Calculated properties

formula & space group & system & method & remark & isotropic ⁶⁹Ga hyperfine coupling a [MHz] & axial ⁶⁹Ga hyperfine coupling b (A∥ = a + 2b) [MHz] \\
\hline
wurtzite GaN & P6$_{3}$mc, No. 186 & interstitial beryllium atom next to a manganese substitutional on gallium, charge +1, spin 5/2, about Cs symmetry, nucleus: Ga with 4 N at 1.91 to 1.96 Å, 3.18 Å from the atom with the most spin, mean of 2 alike & DD-PBE0 on HSE06 geometries & the isotropic part lacks core polarization & 9.61 & 0.84 \\